Computed values

PBEsol on HSE06 geometries run on diamond cubic silicon in Fd3̄m, As_Si-Se_Si complex, charge 0, spin 1/2, about C3v symmetry, nucleus: Si with 4 Si at 2.36 Å, 5.81 Å from the atom with the most spin, mean of 6 alike (remark: probably depends on the cell's size; the isotropic part lacks core polarization) finished: ²⁹Si Fermi contact term = -19.7 MHz, ²⁹Si anisotropic HFCC A_aniso (A∥ = A_iso + 2A_aniso) = -0.36 MHz
r2SCAN-D4/SMD//B3LYP-D4 run on H₂F₃⁻-induced splitting of the B–O bond in the borosilicate glass model B(OH)F-OSi(OH)₃ under aqueous conditions, with 3 extra explicit water molecules and 1 M etchant, via an associative route (remark: this method missed its lab check) finished: ΔG(separated reactants → reactant complex) at 25 °C = 0.3 kJ mol⁻¹, free energy of TS1 with respect to the isolated reactants at 25 °C (B–F formation with 2 H transfers) = 9.5 kJ mol⁻¹, Gibbs free energy of the intermediate (adduct) relative to the separated reactants at 25 °C = -34.3 kJ mol⁻¹, product-complex free energy at 25 °C, referenced to the free reactants = -28.3 kJ mol⁻¹
RPBE//r2SCAN+rVV10 run on (110)-oriented CuCl surface, ligand transfer Cl* + HBr → Br* + HCl, which hands Br to a top Cu atom (originally bonded to 3 Cl), 1.60 nm² supercell (remark: not checked against measurements; the whole slab distorted, so it may not be the real surface) finished: energy of adsorption before the reaction step (negative if bound) = 0.17 eV, reaction energy from the separated reactants to the separated products = -0.23 eV, final-state energy before desorption, relative to the separated reactants = -0.07 eV, energy of the desorbed gaseous product relative to its adsorbed state = -0.15 eV
HSE06 on r2SCAN geometries run on GaSb (F-43m) with Si on 6.25% of the Sb sites (1.1×10²¹ cm⁻³), periodic array of neutral dopants, at the undoped r2SCAN+rVV10 lattice, no spin-orbit coupling (remark: this method missed its lab check) finished: calculated band gap change of the undoped host at the same hole concentration in a jellium background = -0.028 eV, increase in the optical gap ΔE_g,opt (undoped host, equal hole density in jellium) = 0.669 eV, optical effective mass of the undoped host with the same number of holes in a jellium background = 0.349 m0, unscreened plasma energy E_p of the host crystal with the same hole density compensated by jellium instead of dopant ions = 2.08 eV
r2SCAN run on amorphous In-Ga-Zn oxide (In:Ga:Zn = 2:1:3), Zn atom (bonded to 4 O and 1 H; to 4 O without the defect; 1.86 Å from the defect) at interstitial H (charge -1; as H on metal; nearest metals Zn at 1.7 Å, Zn at 1.8 Å, Zn at 1.9 Å, Ga at 3.5 Å and In at 3.5 Å) (remark: such values missed their lab check; a learned potential made the glass; usually not the lowest form at this charge; includes a lasting rearrangement of the glass) finished: ⁶⁷Zn C_Q = 22.5 MHz, electric-field-gradient (EFG) asymmetry η = 0.44
r2SCAN on HSE06 geometries run on wurtzite GaN in P63mc, Mn on Ga's site next to Zn on Ga's site, charge 0, spin 3/2, about Cs symmetry, nucleus: Ga with 4 N at 1.91 to 2.00 Å, 3.2 Å from the atom with the most spin, mean of 2 alike (remark: the isotropic part lacks core polarization; in a test radical the isotropic part was over 25% off the all-electron value) finished: gallium-69 contact hyperfine constant = 28.9 MHz, dipolar hyperfine coupling T(⁶⁹Ga) (A∥ = A_iso + 2T) = 1.69 MHz
r2SCAN run on corundum (aluminum oxide), Hf_Al-V_Al complex, most stable configuration of each charge state (remark: the supercell may bias an open shell's anisotropy; not checked against measurements) finished: lowest principal value of the force dipole tensor at defect charge q = 0 (positive when it dilates the crystal) = 11.9 eV, P_2 (q = 0), elastic dipole tensor eigenvalue with P_1 ≤ P_2 ≤ P_3 (positive for expansion) = 19.0 eV, largest principal value of the elastic dipole tensor in charge state 0 (positive for lattice expansion) = 26.8 eV
optB88-vdW//rev-vdW-DF2 run on CH₃CH₂I* dissociating to CH₂CH₂I* + H* on Rh(111) at 2.5 Me-amd/nm², 1.57 nm² cell, Me-amd: N,N'-dimethylacetamidinate (remark: the same calculation in rev-vdW-DF2 missed its lab check on clean surfaces' barriers; a reactant or product has no intact minimum; the clean surface's cell may differ in width) finished: ΔE_a,app (covered − clean), with gas-phase reference states = 1.01 eV
HSE06 run on w-aluminum nitride, B_Al-Nᵢ complex, charge +2, spin 1/2, about Cs symmetry, nucleus: N with 1 B at 1.47 Å and 3 Al at 1.91 to 2.05 Å, 2.38 Å from the atom with the most spin, mean of 2 alike finished: l = 1 component of the spin population in the atom's PAW sphere = 0.020 electrons
ωB97M-V/SMD//B3LYP-D4 run on etch reaction of Ge(GeH₃)₂(OH)-GeH₃ with NH₄⁺/HF₂⁻ (germanium cluster model, Ge-Ge bond breaking, aqueous), reactants plus 3 explicit H2O, preformed etchant complex conc. 1 M, direct non-adduct route (remark: this method missed its lab check) finished: ΔG(separated reactants → reactant complex) at 25 °C = 18.2 kJ mol⁻¹, ΔG(TS1) vs. separated reactants (Ge-F forms, Ge-Ge breaks, H transfer, 25 °C) = 128.1 kJ mol⁻¹, G_rel of the intermediate after bond scission and attachment of a new group to the center (25 °C, reference: separated reactants) = 118.9 kJ mol⁻¹, G_rel of the 2nd TS (2 H transfers, T = 25 °C, zero at isolated reactants) = 125.7 kJ mol⁻¹, product-complex free energy at 25 °C, referenced to the free reactants = 10.6 kJ mol⁻¹
harmonic transition-state theory on r2SCAN+rVV10//rev-vdW-DF2 run on reaction Ir(acac)(CO)2* + O* → Ir(CO)2* + CH3C(O)2CHC(CH3)O* on Ir(111) precovered with 5.0 O per nm², 1.61 nm² cell, acac: acetylacetonate (remark: the same calculation in rev-vdW-DF2 missed its lab check on clean surfaces' barriers; the barrier may be too high, as the path starts above the reactants' lowest state; only an estimate, as no saddle converged; may be too fast, as any rise to the separated fragments isn't counted) finished: base-10 logarithm of the per-site forward rate constant in s⁻¹ at 200 °C and unit coverages = -5.8, base-10 logarithm of the per-site forward rate constant in s⁻¹ at 300 °C and unit coverages = -2.4, base-10 logarithm of the per-site forward rate constant in s⁻¹ at 400 °C and unit coverages = 0.0
r2SCAN+rVV10 run on amorphous SiO₂ surface with 4.1 OH groups per nm², band of the bend of CH bonded to two C and Ru (mixed with the C-C stretch of CH bonded to two C and Ru; the 2nd highest in wavenumber of 3 such; 3 modes per cell) at the reacting site before the step O-H* + O-Ru(EtCp)* → (O)2Ru* + EtCpH (earlier: Ru(EtCp)(dmpd) binds at O-H and loses dmpd as Hdmpd; dmpd = 2,4-dimethylpentadienyl), 1.5 nm² surface cell (remark: such values missed their lab check in r2SCAN+rVV10; one small patch, and a learned potential made the glass) finished: min. harmonic freq. in the band = 1027 cm-1, harmonic wave number of the uppermost mode in the band = 1071 cm-1
DLPNO-CCSD(T)/CBS//B3LYP-D4 plus ωB97M-V/SMD solvation run on water-induced Si–O bond scission of Si(OH)₃-OH in aqueous medium, no further explicit solvent waters, etchant at 1 M, associative pathway (remark: this method missed its lab check; the change with temperature is unreliable) finished: common logarithm of the transition-state theory (TST) rate per bond per second in pure water at 80 °C = -10.0, common logarithm of the transition-state theory (TST) rate per bond per second in pure water at 160 °C = -6.7
r2SCAN molecular dynamics run on GaSb (gallium antimonide) in F4̄3m, lattice Sb atom given an initial recoil energy, struck atom bonded to 4 Ga, 144 atoms per cell, 0 K, momentum transfer along [0.17 -1 0.01], 48° off the direction to a bonded atom, Ga lying 4.8 Å downrange at a lateral offset of 1.8 Å finished: maximum displacement of the primary knock-on atom after a recoil of 6.91 eV = 1.87 Å, maximum displacement of the primary knock-on atom after a recoil of 8.29 eV = 2.32 Å, maximum displacement of the primary knock-on atom after a recoil of 9.95 eV = 3.00 Å, maximum displacement of the primary knock-on atom after a recoil of 11.9 eV = 3.41 Å, maximum displacement of the primary knock-on atom after a recoil of 14.3 eV = 3.96 Å, maximum displacement of the primary knock-on atom after a recoil of 15.7 eV = 4.68 Å
rev-vdW-DF2 run on solid Fe(C5Me5)(C4H4N) (C4H4N has SMILES c1cc[n-]c1), molecular crystal, space group P21/c, 4 formula units per primitive cell, an ordered model of a disordered crystal (remark: this method missed its lab check on differences between like compounds) finished: zero-point energy change on sublimation = -3.8 kJ mol⁻¹
HSE06 run on α-germanium, In_Ge-V_Ge complex, at the measured lattice, charge 0, spin 1/2, about C2h symmetry, nucleus: Ge with 4 Ge at 2.45 to 2.49 Å, 2.49 Å from the atom with the most spin, mean of 2 alike (remark: probably depends on the cell's size; sensitive to the k-mesh) finished: spin-up minus spin-down electron count in the atom's Voronoi cell = 0.013 electrons, s-orbital spin population in the atom's PAW sphere = 0.002 electrons, l = 1 component of the spin population in the atom's PAW sphere = 0.002 electrons, d contribution to the site's PAW-sphere spin magnetisation = 0.001 electrons
r2SCAN ΔSCF on r2SCAN+rVV10 geometries run on amorphous Si2N2O with 1.7 NH2, 3.4 OH and 3.4 NH per nm², O atom (bonded to C and Hf; accepting an H bond from N; one of 4 alike) of intact adsorbed Hf(OMe)4, coverage 0.85 per nm² (remark: not checked against measurements; one small patch, and a learned potential made the glass; the surface is metastable, as it has a lower form) finished: O 1s core-electron binding energy shift (ΔCEBE) relative to O bonded to both C and Hf in gas-phase tetramethoxyhafnium = -0.64 eV, initial-state part of the O 1s shift (relative to O bonded to C and Hf in gaseous Hf(OMe)4) = 0.31 eV, final-state (screening) part of the O 1s shift (relative to O bonded to C and Hf in gaseous Hf(OMe)4) = -0.95 eV
PBEsol ΔSCF on r2SCAN+rVV10 geometries run on clean Cu(100), O atom (in C6H5CoO; bonded to C, and to Cu of the surface) of the adsorbed product of the step CoCp(CO)2 → Co(C5H5)(CO)* + CO*, at a coverage of 0.99/nm² (remark: its lab check passed, but had no case like this; the product may have lower forms) finished: binding energy of the O 1s photoemission line (zero at the Fermi level, calibrated using one measured line) = 531.55 eV
rev-vdW-DF2 run on SiHCl₃ adsorbed on the Si-terminated TaSi₂(101̄2) surface pre-covered by 15.7 F nm⁻², supercell area of 1.53 nm² (remark: this method missed its lab check on clean surfaces; the surface itself rearranges; the layer rearranges into a lower form than its reference; an adsorbed state may be short-lived; the layer has a lower arrangement that the search missed; the search may have missed a lower arrangement of the layer; may include a further rebuilding of the surface) finished: change in adsorbate binding energy from the clean surface (positive = weakened, negative = strengthened) = 0.02 eV
PBEsol run on Pt in Fm-3m, step along [011] on the (100) surface, unreconstructed, one layer high, from the vicinal (7 -1 1) surface with terraces 9.7 Å wide (remark: the same calculation in r2SCAN+rVV10 missed its lab check; not converged with the slab's thickness or the k-mesh) finished: energy to form one repeat length of step edge = 38 meV, formation energy per unit length of step edge = 13.8 meV/Å
r2SCAN+rVV10 run on N₂ adsorbed on the clean MgO(100) surface, non-dissociative adsorption, θ = 0.71 nm⁻² finished: shortest N(adsorbate)-Mg(surface) bond length = 2.41 Å, largest change in d(N–N) from the free to the adsorbed molecule = 0.001 Å
r2SCAN+rVV10//rev-vdW-DF2 run on reaction Al(N(CH3)2)3* → Al(N(CH3)2)2* + N(CH3)2* on Al-terminated RuAl(100) precovered with 1.9 PF3 per nm², supercell area of 1.61 nm² (remark: the same calculation in rev-vdW-DF2 missed its lab check on clean surfaces' barriers; only an estimate, as no saddle converged; a reactant or product has no intact minimum) finished: E_TS − E(gas-phase reactant) = -1.82 eV, ΔE_a,app (covered − clean), with gas-phase reference states = 0.36 eV
r2SCAN-D4/SMD//B3LYP-D4 with no outer waters run on aqueous conversion of [Sn(H2PO4)2(H2O)] (distorted trigonal pyramidal, singlet, ligand bound by 2 phosphoryl O, protonated at phosphoryl O ×4) to [Sn(H2PO4)2(H2O)2] (seesaw, singlet, ligand bound by 2 phosphoryl O, protonated at phosphoryl O ×4), balanced by liquid water; ligand, in any protonation state: phosphate (remark: not checked against measurements) finished: ΔG⦵ at 25 °C = 9.6 kJ mol⁻¹
LAK on r2SCAN geometries run on amorphous phase of InGaZnO₄ (3 K/ps quench), O atom (bonded to 3 In and 1 Ga; 2.52 Å from the defect) at an O vacancy with one H 2.1 Å away (charge -1; as H on metal; the missing O was bonded to 2 In, 1 Ga and 1 Zn; the metals nearest to the vacant site are In at 1.3 Å, In at 2.1 Å, Ga at 2.3 Å, Zn at 2.7 Å and Ga at 3.4 Å) (remark: such values missed their lab check; a learned potential made the glass; metals trap two of the electrons, and in HSE06 such forms are almost never as stable as charge +1) finished: oxygen-17 quadrupolar coupling C_Q = -3.00 MHz
optB88-vdW//rev-vdW-DF2 run on decomposition of surface-bound MoOCl₄ to surface-bound MoCl₄ and O on Mo(321) with 7.2 coadsorbed CH₃ per nm², supercell area of 1.11 nm² (remark: the same calculation in rev-vdW-DF2 missed its lab check on clean surfaces' barriers; the barrier may be too high, as the path starts above the reactants' lowest state; the layer rearranges into a higher form than its reference, and a lower one may exist; the search may have missed a lower arrangement of the layer; the clean surface's value is doubtful) finished: ΔE_a,app (covered − clean), with gas-phase reference states = 4.99 eV
HSE06 on r2SCAN geometries run on amorphous mixed oxide of indium, gallium and zinc in the atomic proportions 1:4:1, O atom (bonded to 1 In, 2 Ga and 1 Zn; to 1 In, 1 Ga and 1 Zn without the defect; 3.44 Å from the defect) at an O vacancy holding one H (charge -1; as H on metal; the missing O was bonded to 2 Ga; nearest metals Ga at 1.9 Å, Ga at 2.3 Å, Zn at 2.6 Å, Ga at 2.9 Å and Zn at 3.0 Å) (remark: such values missed their lab check; a learned potential made the glass; metals trap two of the electrons, and in HSE06 such forms are almost never as stable as charge +1) finished: oxygen-17 quadrupolar coupling C_Q = -1.90 MHz
transition-state theory with Eckart tunneling on r2SCAN-D4//ωB97X-D3(BJ) run on gas-phase insertion MoCp2Cl2 + SiF2 → Mo(SiClF2)Cp2Cl (remark: the same calculation in ωB97M-V missed its lab check on rates; spin-contaminated; may be far slower at low pressure) finished: log10(k_∞/cm³ molecule⁻¹ s⁻¹) at 100 °C = -16.8, log10(k_∞/cm³ molecule⁻¹ s⁻¹) at 200 °C = -16.6, log10(k_∞/cm³ molecule⁻¹ s⁻¹) at 300 °C = -16.5, log10(k_∞/cm³ molecule⁻¹ s⁻¹) at 400 °C = -16.3
r2SCAN run on Hf₀.₅Zr₀.₅O₂:Cr (Pca2₁, 12.5% cation-site substitution, 3.12% of O sites vacant for charge balance), stress-free cell, one SQS of composition Hf₁₄Zr₁₄Cr₄O₆₂, uniform +P to -P reversal, polar ↔ spacer layers (remark: the same calculation in r2SCAN+rVV10 missed its lab check; real films switch at far lower fields) finished: E_c,int from the path's maximum slope, forward direction = 7.5 MV/cm, backward intrinsic coercive field (maximum-slope estimate from the switching path) = 5.6 MV/cm
r2SCAN run on amorphous mixed oxide of indium, gallium and zinc in the atomic proportions 2:3:1, O atom (bonded to 1 In and 2 Ga; 3.31 Å from the defect) at an O vacancy (charge +2; the missing O was bonded to 2 In and 2 Ga; nearest metals Ga at 2.2 Å, In at 2.4 Å, In at 2.5 Å, Ga at 3.0 Å and Ga at 3.3 Å) (remark: such values missed their lab check; a learned potential made the glass) finished: oxygen-17 quadrupolar coupling C_Q = 5.71 MHz, electric-field-gradient (EFG) asymmetry η = 0.39
ωB97X-D3(BJ) run on transition state of the gas-phase oxidative addition RhCp + HF → RhHCpF, triplet pathway finished: breaking F–H bond length = 1.41 Å, Mayer bond index of the breaking F···H bond = 0.27, Rh-F distance (forming bond) = 2.08 Å, Mayer bond order of the forming Rh-F bond = 0.46, Rh-H distance (forming bond) = 1.56 Å, Mayer bond order of the forming Rh-H bond = 0.64
rev-vdW-DF2 run on CH₃CHCHC* → CH₂CHCHC* + H* on the Si-terminated (101̄1) surface of hexagonal MoSi₂ (remark: this method missed its lab check) finished: intrinsic activation energy of the surface step, from the adsorbed reactant = 1.31 eV
r2SCAN-D4//ωB97X-D3(BJ) run on gas-phase dissociative electron attachment e⁻ + Co(CO)(NO)(py) → Co(NO)(py)⁻ (rearranged) + CO, py: pyridine (remark: not checked against measurements) finished: thermodynamic threshold energy at 0 K = 0.79 eV